Calculations on CHCHCHC adsorbed on the Ru(0001) surface with RPBE//rev-vdW-DF2 (remark: the same calculation in rev-vdW-DF2 missed its lab check) yield a formation energy w.r.t. CH$_{4}$(g) + H$_{2}$(g) of 4.56 eV.

Calculations on the C(CHCH$_{3}$)CHCHCHCHCH ring adsorbed on Mo(321) with r2SCAN+rVV10//rev-vdW-DF2 (remark: the same calculation in rev-vdW-DF2 missed its lab check) yield a formation energy w.r.t. CH$_{4}$(g) + H$_{2}$(g) of 5.39 eV.